When a (11-20) slab of wurtzite AlP (7.7 Å slab) is calculated with GGA-PBEsol, the ionization energy is 5.88 eV.
We ran GGA-PBE on a (11-20) slab of KCaCO3F [P-6m2] (10.3 Å slab) and found that its ionization energy is 5.68 eV.
When a 2D sheet of Pb2TeSe is calculated with GGA-PBEsol, the ionization energy is 4.45 eV.
When the point defect V_S⁰ (site 1 of 3) in a sheet of W4SeS7 (36-atom host supercell) is calculated with r²SCAN (remark: doubtful), the ionization energy is 5.87 eV.
We ran GGA-PBE on a sheet of Sn2SiGeS8 and found that its ionization energy is 6.45 eV.
We ran GGA-PBE on a (010) slab of InGaPAs [Cm] (8.3 Å slab) and found that its ionization energy is 5.07 eV.
When the (010) surface of Sn2SiGe3 [Cm] (4.3 Å film, hydrogen-capped) is calculated with GGA-PBE, the ionization energy is 4.98 eV.
We ran DFT-LDA on a (001) slab of rock-salt PbS [Fm-3m] (11.7 Å slab) and found that its ionization energy is 4.59 eV. In experiments on PbS (Fm-3m), the ionisation energy is 5 eV (photoemission threshold).
We ran HSE06@PBE on the (11-20) surface of Cd2SSe [R3m] (6.3 Å film) and found that its ionization energy is 6.31 eV.
We ran DFT-LDA on a (11-20) slab of yttrium scandium indium nitride (Y2ScInN4) [R3m] (8.4 Å slab) and found that its ionization energy is 3.30 eV.
When the (11-20) surface of InScNP [R3m] (7.5 Å film) is calculated with GGA-PBEsol, the ionization energy is 4.97 eV.
We ran GGA-PBE on a (10-10) slab of wurtzite GaAs (13.7 Å slab) and found that its ionization energy is 4.83 eV. In the lab, GaAs (phase not stated) shows an ionisation energy of 5.47 eV (photothreshold).
We ran GGA-PBEsol on the (100) surface of Ga3Al2P3As2 [Imm2] (3.9 Å film) and found that its ionization energy is 5.52 eV.
We ran PBE+D3(BJ) on the (11-20) surface of MgCdSe2 [R3m] (10.8 Å film) and found that its ionization energy is 5.92 eV.
We ran PBE+D3(BJ) on a 2D sheet of BiSbSe3 [R3m] (1L nanosheet) (remark: doubtful) and found that its ionization energy is 5.60 eV.
We ran r²SCAN on a 2D sheet of WMoSe2Te2 [Cm] (2 layers thick) and found that its ionization energy is 5.02 eV.
We ran DFT-LDA on a sheet of SnBiSbTe4 [P21/m] (2 layers) and found that its ionization energy is 4.92 eV.
We ran HSE06@PBE on a 2D sheet of Bi2O2ClBr [P21/m] (2 layers thick) and found that its ionization energy is 7.93 eV.
When a (110) slab of Cs2SnBr2I4 [Imm2] (20.6 Å slab) is calculated with RPBE, the ionization energy is 5.72 eV.
We ran HSEsol on a 2D sheet of lead tin iodide (PbSnI4) and found that its ionization energy is 6.64 eV.
When a (110) slab of indium nitride (InN) [F-43m] (8.9 Å slab) is calculated with GGA-PBE, the ionization energy is 5.16 eV.
We ran vdW-DF-cx on a sheet of MnBi2Te4 [R-3m] (2 layers) and found that its ionization energy is 4.77 eV.
When a (010) slab of orthorhombic Cd2SnO4 (14.9 Å slab) is calculated with PBE+D3(BJ), the ionization energy is 5.84 eV.
When a 2D sheet of tungsten molybdenum telluride (WMoTe4) [Pmma] (3 layers thick) is calculated with rev-vdW-DF2, the ionization energy is 4.95 eV.
When a 2D sheet of Mo3Se5Te [Cm] (1L nanosheet) is calculated with r2SCAN+D3(BJ) (remark: doubtful), the ionization energy is 5.25 eV.
We ran GGA-PBE on a (11-20) slab of CuPt-ordered Ga2PAs (8.0 Å slab) and found that its ionization energy is 5.15 eV.
We ran PBE+D3(BJ) on a 2D sheet of GeAsSe [Pnna] (1L nanosheet) and found that its ionization energy is 5.64 eV.
When a (010) slab of Ga2Al2P3As [Cm] (5.9 Å slab) is calculated with GGA-PBE, the ionization energy is 5.48 eV.
We ran r2SCAN+D3(BJ) on a 2D sheet of BiSb3Se3Te3 [Cm] (1L nanosheet) and found that its ionization energy is 5.30 eV.
When a (11-20) slab of In3NP2 [P3m1] (3.9 Å slab) is calculated with r2SCAN+D4, the ionization energy is 5.66 eV.
When a 2D sheet of Bi3SbSe2Te4 [Cm] (1L nanosheet) is calculated with PBEsol+D3(BJ) (remark: doubtful), the ionization energy is 5.96 eV.
When the (100) surface of θ-Al2O3 [C2/m] (11.6 Å film) is calculated with r²SCAN, the ionization energy is 7.22 eV.